rev-vdW-DF2 gives the band of the rock of SnH2 bonded to Ge (mixed with the torsion of SnH2 bonded to Ge; one mode per cell) at the reacting site after the step SnH4(g) → SnH3* + H* (at neighbouring atoms of two dimers in one row (bare Si and bare Ge)) on clean Si(001)-(2×1) surface (cell area 2.4 nm²) (remark: not checked against measurements; the product may have lower forms) an out-of-plane IR intensity per cell of 0.0 km/mol.
HSE06-D3(BJ) gives the band of the O-H stretch of weakly hydrogen-bonded OH bonded to Si (the highest in wavenumber of 3 such; one mode per cell) at the reacting site after the step O-H* + HfI4 → O-HfI3* + HI on α-cristobalite SiO2(101) with 4.9 single silanols per nm² (1.6 nm² cell) (remark: not checked against measurements; the product may have lower forms) an out-of-plane IR intensity per cell of 4.4 km/mol.